DFT results

Calculations on the (0001) surface of ZrNCl (space group R-3m) with band alignment in G0W0 (on r²SCAN's bands) yield an ionisation energy of the most stable surface (G₀W₀) of 7.55 eV and an EA (G0W0) of 4.59 eV.